| Compound | Symmetry | System | Functional | Result |
|---|---|---|---|---|
| ordered InTe0.25Se0.25S0.5 | P3m1 | biaxially strained by +3% in the (0001) plane, cell otherwise fixed | PBE+D3(BJ) | energy relative to the unstrained cell 12.45 meV/atom; mean in-plane stress, positive in tension 2.124 GPa |
| Sc2PBr2Cl | Pmmm | +2% biaxial strain in the (010) plane, other dimensions held | PET-OMat-S (machine-learned potential) | energy relative to the unstrained cell 9.258 meV/atom; mean in-plane stress, positive in tension 2.834 GPa |
| Co3Ni4Cu3 | P3m1 | +2% biaxial strain in the (0001) plane | EAM (force field) | energy relative to the unstrained cell 8.846 meV/atom; mean in-plane stress, positive in tension 5.889 GPa |
| BaHfO6SnSr | Pmmm | uniaxial strain ε = +1.6% along [010] | GGA-PBE | energy relative to the unstrained cell 2.531 meV/atom; uniaxial stress, positive in tension 3.516 GPa |